Simulation summary

Formula; Space group; System; Theory; Result
hexagonal chromium titanium aluminium carbide; P6_3/mmc; uniaxial [0001] strain of +2%, laterally clamped; PBEsol; "average nearest-neighbor distance 2.109 Å; shortest C–neighbor distance in the first coordination shell 1.950 Å; first-shell C bond distance (max.) 2.138 Å"
tetragonal zirconium orthogermanate; P4/nbm; (001) biaxial strain, ε∥ = +2%, ε⊥ = 0; HSE06; "average nearest-neighbor distance 1.864 Å; shortest Zr–neighbor distance in the first coordination shell 2.236 Å; first-shell Zr bond distance (max.) 2.236 Å"
rhombohedral ZnMn2CrO6; R3; (0001) biaxial strain, ε∥ = +1.5%, ε⊥ = 0; r2SCAN; "average nearest-neighbor distance 1.959 Å; shortest Mn–neighbor distance in the first coordination shell 1.942 Å; first-shell Mn bond distance (max.) 2.047 Å"
cubic triiron silicide; Fm-3m; uniaxial [111] strain of -4.5%, laterally clamped; PBEsol; "average nearest-neighbor distance 2.284 Å; shortest Si–neighbor distance in the first coordination shell 2.281 Å; first-shell Si bond distance (max.) 2.384 Å"
FeSbO4; I41md; +2.4% biaxial strain in the (001) plane, other dimensions held; HSE06; "average nearest-neighbor distance 1.981 Å; shortest Fe–neighbor distance in the first coordination shell 1.992 Å; first-shell Fe bond distance (max.) 2.094 Å"
FrKMnF5; Pmmm; +3.6% shear strain between [001] and [100]; HSE06; "average nearest-neighbor distance 2.181 Å; shortest Fr–neighbor distance in the first coordination shell 3.146 Å; first-shell Fr bond distance (max.) 3.346 Å"
ScHf2NbO8; I-4m2; on the lattice of AlHf2NbO8; HSE06; "average nearest-neighbor distance 1.880 Å; average Sc-site bond length (4 nearest neighbors) 1.900 Å"
trigonal PbHgS2; P3m1; cell parameters taken from SnHgS2; r2SCAN; "average nearest-neighbor distance 2.859 Å; average Pb-site bond length (6 nearest neighbors) 2.654 Å"
cubic In2Sn; Fm-3m; cell parameters taken from In2Ge; r2SCAN; "average nearest-neighbor distance 2.956 Å; average Sn-site bond length (8 nearest neighbors) 2.956 Å"
tetragonal BaLa2CdS5; I4/mcm; cell parameters taken from BaLa2ZnS5; r2SCAN; "average nearest-neighbor distance 2.668 Å; average Cd-site bond length (4 nearest neighbors) 2.419 Å"
monoclinic Ag5Te2Cl; C2/m; cell parameters taken from Ag5Se2Cl; HSE06; "average nearest-neighbor distance 2.717 Å; average Te-site bond length (5 nearest neighbors) 2.737 Å"
rhombohedral Ga2Al2As3Sb; R3m; cell parameters taken from Ga2Al2P3Sb; r2SCAN; "average nearest-neighbor distance 2.414 Å; average As-site bond length (4 nearest neighbors) 2.414 Å"